First-principles data

An In atom (bonded to 5 O at 2.07 to 2.34 Å) in a-InGaZnO4 (cooling rate 3 K/ps) (defect-free quenched configuration #4) was studied in r2SCAN meta-GGA (remark: such values missed their lab check, which had only other elements; a learned potential made the glass), where its C_Q(¹¹⁵In) equals 245 MHz and its EFG tensor asymmetry equals 0.76.